DFT results

compound; space group; case; functional; density of states within about 0.2 eV of the Fermi level [states/eV per atom]
(001) Co5Se8 surface; F-43m; t_film = 14.5 Å; DFT-LDA; 0.683
(11-20) CTaTiZn surface; R3m; t_film = 9.2 Å; GGA-PBEsol; 0.623